## MgHgTe2 in I-42d
r2SCAN+rVV10 results
bulk modulus: 41 GPa

## sodium manganese oxide (Na2MnO3) in C2/m
r2SCAN+U results
bulk modulus: 114 GPa

## titanium tin oxide (TiSnO4) in Cmmm
DFT-HSE06 results
calculated band gap: 3.4 eV

## yttrium manganese silicide (YMn2Si2) in I4/mmm
DFT-r2SCAN results
density ρ: 5.36 g/cc
energy relative to competing phases: -49 meV/atom
E_coh per atom: 4.61 eV atom⁻¹
density of states at the Fermi energy: 0.38 per eV per atom
lab value: density 5.18 g/cm³ (ThCr2Si2 type, powder, 293 K, from lattice constants, neutron diffraction)